ZrNiAs [P6<sub>3</sub>/mmc]
functional: PET-OMat-S (machine-learned potential)
softest optical mode frequency at q = 0 (negative if unstable): 95.64 1/cm